Computed values

trirutile Cr$_{2}$WO$_{6}$
functional: HSE06, on the structure from r²SCAN+U+rVV10
high-frequency dielectric constant: 5.62